Computed values

compound & system & functional & mean Sc–O(sulfuryl) bond length [angstrom] & mean Sc–OH bond distance [angstrom] & average Sc–OH₂ bond length [angstrom] & number of H-bonds donated by the solute to the outer waters & number of hydrogen bonds accepted from outer-sphere water molecules \\
\hline
[Sc(SO₄)(OH)(H₂O)₅] in aqueous solution & pentagonal bipyramidal, singlet, ligand bound by 1 sulfuryl O; ligand, in any protonation state: sulfate & B3LYP-D4/C-PCM with 12 explicit outer waters & 2.097 & 2.031 & 2.254 & 7 & 7 \\